DFT results

Formula  Space group  Method  Remark  Result
Pb2GeCl6  P21/c  HSE06  -  calculated electronic band gap 4.41 eV
Ag2Nb4O11  R3c  r2SCAN  -  enthalpy of formation -2.42 eV/atom
Pb3Pt3Cs  #166  r2SCAN  -  mass density 10.95 g/cc; energy above the convex hull of competing phases 256 meV/atom; atomization energy per atom 3.81 eV/atom; DOS(EF) 0.76 per eV per atom
AlAuSi  #216  r²SCAN+rVV10  -  volume-normalized absorption cross-section of a small spherical particle in water, averaged over λ = 700–1350 nm 7.1 μm² per μm³; volume-normalized absorption cross-section of a small spherical particle in water, averaged over λ = 400–700 nm 9.4 μm² per μm³
beryllium sulfate  #82  r²SCAN+rVV10  without LO-TO splitting  highest optical phonon frequency at Γ 1134 1/cm
ZnMgRb4O4  #23  r2SCAN  -  magnetic moment per atom 0.00 μB per atom
BiSr2Cs2As  #99  DD-RSH-CAM with spin-orbit coupling  -  calculated Eg^dir − Eg (DD-RSH-CAM) 0.00 eV
MgCN2  R-3m  r2SCAN  -  hole effective mass in the heaviest direction 1.691 m_e; splitting between the top two valence bands at the VBM 0.00 eV
Pd2Sb  Fm-3m  r²SCAN, for the best-conducting or the mean polarisation  -  first plasmon energy Ep (best-conducting or mean polarisation) 15.32 eV
Be2PdS3  P42/mmc  an optimally tuned hybrid (PBE-based)  -  tuned short-range exact-exchange mixing parameter 22.7 %; spatial spread of the Wannier orbital on which the hybrid functional is tuned 1.06 Å²
RbK3Te4  P-6m2  an independent-particle absorption spectrum (r²SCAN, shifted to HSE06's gap)  -  threshold energy hν for an absorption coefficient of 1 per micron 2.98 eV; independent-particle electronic dielectric constant 4.43; polarization-dependent absorption edge shift 0.83 eV; calculated optical absorption edge minus bandgap 1.99 eV
LaFeAsO  P4/nmm  r2SCAN  -  magnetic moment per atom 0.00 μB per atom